Simulation summary

## Cd₃Sb₂O₈ (C2/m)
r2SCAN results
magnetic moment: 0.00 μB per atom

## InPaO₃ (Pm3̄m)
HSE06 results
magnetic moment: 0.00 μB per atom

## RbGdHf2O6 (Cmc21)
r2SCAN results
magnetic moment: 0.00 μB per atom

## Ni₅Si₃ (Amm2)
r2SCAN results
magnetic moment: 0.00 μB per atom

## KBa₂HfTe₅ (Cmcm)
r2SCAN+rVV10 results
magnetic moment: 0.00 μB per atom

## As₂Te (P3̄m1)
optB86b-vdW results
magnetic moment: 0.00 μB per atom

## Ti₅In₂C₃ (R3̄m)
PBEsol results
magnetic moment: 0.00 μB per atom

## Ba₂TiNb₂WO₁₂ (P1)
r2SCAN+rVV10 results
magnetic moment: 0.00 μB per atom

## Na2CaCrRe2B9P15 (Cm)
HSE06 results
magnetic moment: 0.00 μB per atom

## BaCd₂As₂ (I4/mmm)
HSE06+D3 results
magnetic moment: 0.00 μB per atom

## PbHfO3 (R3c)
r2SCAN results
magnetic moment: 0.00 μB per atom

## BiSn₄PTe₄ (R3m)
r2SCAN results
magnetic moment: 0.00 μB per atom